First-principles data

r²SCAN+rVV10 run on AlPS₄ (space group P4̄2c) finished: square root of the per-axis mean-square displacement (MSD) of Al at 0 K = 0.060 Å, square root of the per-axis mean-square displacement (MSD) of P at 0 K = 0.051 Å, square root of the per-axis mean-square displacement (MSD) of S at 0 K = 0.062 Å